We ran ωB97M-V/C-PCM//B3LYP-D4 on the aqueous cleavage of the Ge-O bond of GeH(GeH3)2-OH (a cluster model of germanium) by HF2⁻ (3 extra explicit H2O, [etchant] = 1 M, associative alternative to the lowest pathway found) (remark: this method missed its lab check; rough, as a constrained structure stands in for a saddle) and found that its effective activation Gibbs energy at 25 °C (maximum rise above the lowest preceding minimum, reactants included) is 64.4 kJ/mol. We ran ωB97M-V/C-PCM//B3LYP-D4 on the aqueous Si(OSiH3)F2-OSiH3 + H2O2 reaction (Si–O cleaved, etchant O–O bond preserved, SiO2 cluster model) (plus 3 explicit H2O, etchant conc. 1 M, proceeding associatively) (remark: this method missed its lab check) and found that its effective activation Gibbs energy at 25 °C (maximum rise above the lowest preceding minimum, reactants included) is 75.5 kJ/mol and its log10 k (Eyring, per bond, k in s⁻¹, 25 °C, 1 M etchant) is -0.4. We ran DLPNO-CCSD(T)/CBS//B3LYP-D4 plus ωB97M-V/SMD solvation on the H3O⁺-promoted hydrolysis of the Si–N bond of the Si3N4 model cluster Si(NH2)2F-NHSiH3 in water (plus 3 explicit H2O, etchant conc. 1 M, proceeding associatively) (remark: this method missed its lab check; probably overstates the barrier, as another protonated group would leave first; ωB97M-V's Si-N barriers are far below those from measured etch rates) and found that its effective activation Gibbs energy at 25 °C (maximum rise above the lowest preceding minimum, reactants included) is 43.7 kJ/mol and its log10 k (Eyring, per bond, k in s⁻¹, 25 °C, 1 M etchant) is 5.1. When the cleavage of the V–O bond by HCl in water for the VO(OH)2-OVO(OH)2 cluster model of V2O5 (explicit solvation by 3 further H2O, 1 mol/L etchant with its constituents already together, a pathway other than the lowest identified, initiated by coordination of the new group to the metal) is calculated with PBE0-D3(BJ)/SMD//B3LYP-D4 (remark: this method missed its lab check; the metal has fewer neighbors than in many solids, so may react far more easily than its film; the metal may hold too few waters; ωB97M-V's barriers on metals are below measured ones; forms with a further bridge, which can be much lower, were left out), the effective activation Gibbs energy at 25 °C (maximum rise above the lowest preceding minimum, reactants included) is 67.4 kJ/mol. We ran r2SCAN-D4/SMD//B3LYP-D4 on the aqueous oxidation of the Si-Si bond of SiHF-Si on an edge of a ten-atom cage cut from silicon and capped with H, as on a (100) face (a cluster model of silicon) by H2O2 (3 further explicit waters, etchant at 1 mol/L, multistep oxidation) (remark: this method missed its lab check) and found that its effective activation Gibbs energy at 25 °C (maximum rise above the lowest preceding minimum, reactants included) is 41.4 kJ/mol and its log10 k (Eyring, per bond, k in s⁻¹, 25 °C, 1 M etchant) is 5.5. When the aqueous cleavage of the Si-Si bond of Si(GeH3)(SiH3)(OH)-SiH3 (a cluster model of SiGe) by HF2⁻ (3 further explicit waters, etchant at 1 mol/L, associative path) is calculated with ωB97M-V/C-PCM//B3LYP-D4 (remark: this method missed its lab check; rough, as its top isn't a saddle), the effective activation Gibbs energy at 25 °C (maximum rise above the lowest preceding minimum, reactants included) is 70.0 kJ/mol and the log10 k (Eyring, per bond, k in s⁻¹, 25 °C, 1 M etchant) is 0.5. We ran r2SCAN-D4/SMD//B3LYP-D4 on Si–N scission by HF2⁻(aq) at Si(OH)2-NH in cyclo-Si(OH)2NH(SiH2NH)2 (Si3N4 cluster model) (3 extra explicit H2O, [etchant] = 1 M, associative alternative to the lowest pathway found) (remark: this method missed its lab check; ωB97M-V's Si-N barriers are far below those from measured etch rates) and found that its effective activation Gibbs energy at 25 °C (maximum rise above the lowest preceding minimum, reactants included) is 54.6 kJ/mol. We ran ωB97M-V/SMD//B3LYP-D4 on Si–C bond cleavage in the SiC or SiCO cluster model SiF3-CH(SiH3)2 by HF in aqueous solution (plus 3 explicit H2O, etchant conc. 1 M, proceeding associatively) (remark: this method missed its lab check) and found that its effective activation Gibbs energy at 25 °C (maximum rise above the lowest preceding minimum, reactants included) is 148.4 kJ/mol, its log10 k (Eyring, per bond, k in s⁻¹, 25 °C, 1 M etchant) is -13.2 and its Eyring log(k_2/M⁻¹ s⁻¹) per bond at 25 °C and infinite dilution is -13.2. When the aqueous oxidation of the Si-H bond of Si(OSiH3)(SiH3)2-H (a cluster model of silicon's native oxide) by HO2⁻ (3 further explicit waters, etchant at 1 mol/L, multistep oxidation) is calculated with PBE0-D3(BJ)/SMD//B3LYP-D4 (remark: this method missed its lab check), the effective activation Gibbs energy at 25 °C (maximum rise above the lowest preceding minimum, reactants included) is 43.2 kJ/mol and the log10 k (Eyring, per bond, k in s⁻¹, 25 °C, 1 M etchant) is 5.2. We ran ωB97M-V/SMD//B3LYP-D4 on the splitting of SiCl(OH)2-Cl at the Si-Cl bond by F⁻ under aqueous conditions (plus 3 explicit H2O, etchant conc. 1 M, proceeding associatively) (remark: this method missed its lab check) and found that its effective activation Gibbs energy at 25 °C (maximum rise above the lowest preceding minimum, reactants included) is 28.3 kJ/mol, its log10 k (Eyring, per bond, k in s⁻¹, 25 °C, 1 M etchant) is 7.8 and its Eyring log(k_2/M⁻¹ s⁻¹) per bond at 25 °C and infinite dilution is 7.8. We ran ωB97M-V/C-PCM//B3LYP-D4 on the aqueous cleavage of the Ge-Ge bond of Ge(GeH3)(SiH3)(OH)-GeH3 (a cluster model of SiGe) by HF2⁻ (3 further explicit waters, etchant at 1 mol/L, an alternative to the lowest path found, direct path with no adduct) (remark: this method missed its lab check; rough, as a constrained structure stands in for a saddle; ωB97M-V's barriers for Ge and SiGe are far above those from measured etch rates) and found that its effective activation Gibbs energy at 25 °C (maximum rise above the lowest preceding minimum, reactants included) is 141.1 kJ/mol. When the silicon nitride wet-etch step in which aqueous HF with acetic acid breaks the Si-N bond of the model cluster Si(NH2)3-NH2 (1 M pre-complexed etchant, +3 explicit H2O, associative route, alternative to the lowest route found) is calculated with r2SCAN-D4/SMD//B3LYP-D4 (remark: this method missed its lab check; ωB97M-V's Si-N barriers are far below those from measured etch rates), the effective activation Gibbs energy at 25 °C (maximum rise above the lowest preceding minimum, reactants included) is 38.9 kJ/mol. We ran ωB97M-V/C-PCM//B3LYP-D4 on attack by HF(aq) on the SiON model cluster Si(NH2)3-OSiH3 with rupture of the Si–O bond (3 extra explicit H2O, [etchant] = 1 M, associative alternative to the lowest pathway found) (remark: this method missed its lab check) and found that its effective activation Gibbs energy at 25 °C (maximum rise above the lowest preceding minimum, reactants included) is 81.9 kJ/mol. When the aqueous reaction in which H3PO4 breaks the Sn-O bond of the Sn(OH)3-OSn(OH)2CH3 cluster (a model for a tin-oxo metal oxide resist) (with 3 more explicit water molecules and 1 mol dm⁻³ etchant, entering group attaches to the metal first, not the most favourable route found) is calculated with r2SCAN-D4/SMD//B3LYP-D4 (remark: this method missed its lab check; rough, as a constrained structure stands in for a saddle; the metal has fewer neighbors than in many solids, so may react far more easily than its film; the metal may hold too few waters; ωB97M-V's barriers on metals are below measured ones; forms with a further bridge, which can be much lower, were left out), the effective activation Gibbs energy at 25 °C (maximum rise above the lowest preceding minimum, reactants included) is 51.0 kJ/mol. We ran PBE0-D3(BJ)/SMD//B3LYP-D4 on the aqueous oxidation of the Si-Si bond of SiH2(OH)-Si(SiH3)(GeH3)2 (a cluster model of SiGe) by peracetic acid (3 further explicit waters, etchant at 1 mol/L, multistep oxidation) (remark: this method missed its lab check) and found that its effective activation Gibbs energy at 25 °C (maximum rise above the lowest preceding minimum, reactants included) is 79.7 kJ/mol and its log10 k (Eyring, per bond, k in s⁻¹, 25 °C, 1 M etchant) is -1.2. When the aqueous cleavage of the Si-C bond of Si(OH)3-CH2SiH3 (a cluster model of SiC or SiCO) by acid hydrolysis with H3O⁺ (2 further explicit waters, etchant at 1 mol/L, dissociative path) is calculated with ωB97M-V/C-PCM//B3LYP-D4 (remark: this method missed its lab check; probably too high, as the hydronium must stay beside the bond), the effective activation Gibbs energy at 25 °C (maximum rise above the lowest preceding minimum, reactants included) is 145.1 kJ/mol and the log10 k (Eyring, per bond, k in s⁻¹, 25 °C, 1 M etchant) is -12.6.